First-principles data

[DFT-r2SCAN] Al2BaPd2 in I4/mmm: bandwidth of hyperbolic dispersion = 0.00 eV, mean imaginary part of the interband dielectric function from 800 to 2500 nm = 37
[r²SCAN+rVV10] Br7Cs2RbSr2 in I4/mmm: cesium 5p occupation number per atom = 6.0, occupied Cs 5p band centre relative to the VBM = -6.67 eV, rubidium 4p occupation number per atom = 6.0, occupied Rb 4p band centre relative to the VBM = -9.66 eV, bromine 4p occupation number per atom = 5.8, occupied Br 4p band centre relative to the VBM = -0.87 eV
[r²SCAN+U] Ag2CrO6P in C2/m: average QTAIM charge of Ag = 0.75 e, average QTAIM charge of Cr = 2.17 e, average QTAIM charge of P = 3.88 e, average QTAIM charge of O = -1.26 e
[DFT-r2SCAN] La2Pt2Zn in P4/mbm: optical reflectivity R at 450 nm = 46 %, optical reflectivity R at 550 nm = 45 %, optical reflectivity R at 633 nm = 53 %, optical reflectivity R at 650 nm = 54 %
[DFT-r2SCAN] LiPdCd2 in Fm-3m: interband contribution to ε_2 at 3 eV = 7.0, interband contribution to ε_2 at 5 eV = 2.6
[DFT-r2SCAN] Lu5O12Y3 in I212121: electron effective mass m* = 0.50 m₀
[DFT-r2SCAN] Hf4In5Rh2 in P2/m: resistivity × MFP, worst axis = 50.7 ×10⁻¹⁶ Ω m²
[DFT-r2SCAN] Ca2InNi16 in R3m: nickel 3d occupation number per atom = 8.9, Ni 3d-band center vs. E_F (occupied states) = -2.03 eV, indium 5s occupation number per atom = 1.3, In 5s-band center vs. E_F (occupied states) = -7.19 eV, indium 5p occupation number per atom = 2.6, In 5p-band center vs. E_F (occupied states) = -4.39 eV
[r²SCAN+rVV10] Br6Li2MgSn in R3: average Bader volume of Li = 3.9 Å3, average Bader volume of Mg = 6.0 Å3, average Bader volume of Sn = 23.4 Å3, average Bader volume of Br = 37.4 Å3
[r²SCAN+U] CLiO4V in P21/c: volume per atom = 9.5 Å3/atom
[r²SCAN+rVV10] VSeCl in C2/m: electron effective mass m* = 4.10 m₀
[DFT-r2SCAN] AlCoCrIr in F-43m: single-crystal elastic constant C11 = 292 GPa, single-crystal elastic constant C12 = 195 GPa, single-crystal elastic constant C44 = 167 GPa
[DFT-r2SCAN] AlCa5Zn2 in I4/mcm: resistivity × MFP, worst axis = 32.4 ×10⁻¹⁶ Ω m², current spin polarization = 27 %
[r²SCAN+U] BaCoLa8O26Si6 in P1: effective valence band density of states (300 K) = 6.2e+20 cm⁻³, ΔE to next VB (same spin) = 0.03 eV, magnitude of the VBM offset between spin channels = 0.18 eV
[DFT-r2SCAN] Ni4TlYb in F-43m: interband contribution to ε_2 at 0.5 eV = 86, interband contribution to ε_2 at 0.75 eV = 68, interband contribution to ε_2 at 1 eV = 41, interband contribution to ε_2 at 1.25 eV = 44, interband contribution to ε_2 at 1.5 eV = 32, interband contribution to ε_2 at 2 eV = 15
[DFT-r2SCAN] GdNi5Si3 in Pnma: maximum local spin magnetic moment μ_spin within a sphere = 7.05 μB, min E(other magnetic orders) − min E(altermagnetic orders) = -0.6 meV per magnetic atom